Calculated properties

At the PBEsol level, ordered Pb2Hf0.5Ti0.5SnO6 (#107) shows a conduction-band effective mass of 0.38 m0.
According to PBE, the (110) facet of SnTiO4 (#109) (7.1-Å-thick slab) has an EA of 5.5 eV.
At the PBEsol level, the (010) facet of CdSb (#61) (4.1-Å-thick slab) shows a surface energy per unit area of 0.3 J/m^2.
According to SevenNet-0 (machine-learned potential), a neutral iridium antisite on the rhenium site (Ir_Re) in Hf2ReIr (#225) (32-atom supercell, referenced to the pure elements) has a defect formation enthalpy ΔHf of -1.1 eV.
At the r2SCAN+rVV10 level, the (100) facet of TaVN2 (#44) (5.7-Å-thick slab) shows a work function Φ of 4.5 eV.
According to HSE06@PBE, a sheet of BiInSe2Te (R3m) (1 layer) (remark: doubtful) has an EA of 4.6 eV.
At the PET-OMat-S (machine-learned potential) level, In2AlNP2 (#156) shows a B0 of 77 GPa.
According to PBEsol+D3, the (010) facet of orthorhombic CsPbBr3 (9.3-Å-thick slab) has an EA of 2.7 eV.
According to PET-OMat-S (machine-learned potential), ordered Sr1.5Ca2.5InBi (#42) has a volume per atom of 37 Å³ per atom.
According to PBE, germanium on the gallium site (Ge_Ga) in ordered In0.75Ga0.25N (#8) (+1.2% biaxial strain in the (001) plane ({10-11} of the parent hexagonal lattice), 1 in 4 substituted) has a length of lattice vector a of 12.85 Å, a lattice constant b of 3.526 Å, a unit-cell edge length c of 6.036 Å, an average distance from the dopant site to its 4 nearest neighbors of 1.969 Å and a ΔV/V (per-atom volumes) of 0.374 %.
At the PBEsol level, ordered CdTe0.75Se0.25 (#215) shows an alloy formation enthalpy from the F-43m parent compounds CdTe and CdSe of 9.787 meV/atom.
According to PBE, the (010) facet of MgSn2O3 (#11) (4.0-Å-thick slab) has an EA of 2.4 eV.
According to PBE, the (001) facet of LiAg (#141) (6.0-Å-thick slab) (remark: doubtful) has a density of states within about 0.2 eV of the Fermi energy of 0.387 states/eV per atom.
At the PBEsol level, a neutral Si vacancy (site 3 of 3) in Pb3GeSi3C5 (P3m1) (36-atom cell) (remark: doubtful: the moment doesn't fit the electron count, so bands are partly filled on this k-mesh) shows a M_tot per cell of 0.500 μB and a highest spin magnetic moment among all atomic sites of 0.026 μB.
At the r²SCAN level, HgReO3 (#221) shows a B0 of 239 GPa.
According to HSE06, TiSi5C6 (#156) has a computed largest Eg near the Fermi energy of 1.811 eV and a computed HOMO-LUMO gap of 1.811 eV.